Computed values

[PBEsol] P21/c Hf0.5Zr0.5O2 with 18.8% of the cations replaced by Ga, charge-balanced by O vacancies at 4.69% site concentration, stress-free, one quasi-random Hf13Zr13Ga6O61 cell (remark: not checked against measurements; the cell is held, and may deform if free): average ion-clamped dielectric constant ε_∞ = 4.90
[r²SCAN with a full core hole] amorphous oxide with a metal composition of In:Ga:Zn = 1:3:6, O atom (neighbours Ga at 1.86 Å (which has 4 O), Ga at 1.86 Å (4 O), Zn at 2.06 Å (4 O); 2.3 Å from the defect) at an O vacancy (charge +2; the missing O was bonded to 1 In, 1 Ga and 1 Zn; nearest metals Ga at 2.3 Å, Zn at 2.4 Å, In at 2.5 Å, Ga at 2.7 Å and Zn at 3.2 Å), 1 eV broadening, energy scale calibrated to ZnO's measured peak (remark: such values missed their lab check; a learned potential made the glass): O K-edge onset energy (σ = 0.25 Mb) = 531.97 eV, centroid energy of the O K-edge absorption spectrum between 528 and 548 eV = 538.75 eV, E_peak (O K-edge XAS, peak 1 of 3) = 534.1 eV, O K-edge NEXAFS peak energy (2nd peak out of 3) = 537.1 eV, E_peak (O K-edge absorption, peak 3 of 3) = 542.2 eV